Y4Sc3Pd2 [C2/m] | DFT-r2SCAN | Drude plasma frequency: 1.58 eV | RMS Fermi velocity: 1.47 ×10⁵ m/s | figure of merit ρ0λ: 32.6 ×10⁻¹⁶ Ω m² | lowest Drude plasma frequency: 1.07 eV | largest intraband plasma frequency: 2.15 eV | resistivity–mean free path product along the best axis: 20.3 ×10⁻¹⁶ Ω m²
La2YMgC [P4/mmm, no. 123] | DFT-r2SCAN | Drude plasma frequency: 2.78 eV | RMS Fermi velocity: 3.08 ×10⁵ m/s | figure of merit ρ0λ: 21.8 ×10⁻¹⁶ Ω m² | lowest Drude plasma frequency: 2.62 eV | largest intraband plasma frequency: 2.85 eV | resistivity–mean free path product along the best axis: 21.2 ×10⁻¹⁶ Ω m²
Hf4PS5 [C2/m, no. 12] | DFT-r2SCAN | Drude plasma frequency: 3.19 eV | RMS Fermi velocity: 4.94 ×10⁵ m/s | figure of merit ρ0λ: 26.7 ×10⁻¹⁶ Ω m² | lowest Drude plasma frequency: 1.93 eV | largest intraband plasma frequency: 3.97 eV | resistivity–mean free path product along the best axis: 19.1 ×10⁻¹⁶ Ω m²
LaNiZn3 [Cmcm] | DFT-r2SCAN | Drude plasma frequency: 4.27 eV | RMS Fermi velocity: 4.80 ×10⁵ m/s | figure of merit ρ0λ: 14.2 ×10⁻¹⁶ Ω m² | lowest Drude plasma frequency: 3.57 eV | largest intraband plasma frequency: 4.58 eV | resistivity–mean free path product along the best axis: 12.2 ×10⁻¹⁶ Ω m²
Pd2ZnIn [Fm-3m] | DFT-r2SCAN | Drude plasma frequency: 8.13 eV | RMS Fermi velocity: 10.8 ×10⁵ m/s | figure of merit ρ0λ: 8.12 ×10⁻¹⁶ Ω m²
SrRhGa6 [P4/mmm, no. 123] | DFT-r2SCAN | Drude plasma frequency: 5.36 eV | RMS Fermi velocity: 8.07 ×10⁵ m/s | figure of merit ρ0λ: 14.7 ×10⁻¹⁶ Ω m² | lowest Drude plasma frequency: 3.97 eV | largest intraband plasma frequency: 5.93 eV | resistivity–mean free path product along the best axis: 12.0 ×10⁻¹⁶ Ω m²
VMn2Ga5 [I4/mmm, no. 139] | DFT-r2SCAN | Drude plasma frequency: 3.92 eV | RMS Fermi velocity: 4.57 ×10⁵ m/s | figure of merit ρ0λ: 16.6 ×10⁻¹⁶ Ω m² | lowest Drude plasma frequency: 3.08 eV | largest intraband plasma frequency: 4.28 eV | resistivity–mean free path product along the best axis: 14.8 ×10⁻¹⁶ Ω m²
V2Ni3Ru3 [Pmmm] | DFT-r2SCAN | Drude plasma frequency: 4.08 eV | RMS Fermi velocity: 3.47 ×10⁵ m/s | figure of merit ρ0λ: 11.4 ×10⁻¹⁶ Ω m² | lowest Drude plasma frequency: 2.76 eV | largest intraband plasma frequency: 4.84 eV | resistivity–mean free path product along the best axis: 7.69 ×10⁻¹⁶ Ω m²